We ran phonons alone in PBEsol, with the spins held in order, at 300 K on MnNi2 (I41/amd, no. 141) and found that its phonon-limited electron mean free path at 300 K is 15.9 nm and its electron-phonon resistivity ρe-ph at T = 300 K is 8.32 μΩ-cm.
When Mn5B6 (Cmmm, no. 65) is calculated with phonons alone in PBEsol, with the spins held in order, at 300 K, the phonon-limited electron mean free path at 300 K is 3.2 nm and the electron-phonon resistivity ρe-ph at T = 300 K is 38.86 μΩ-cm.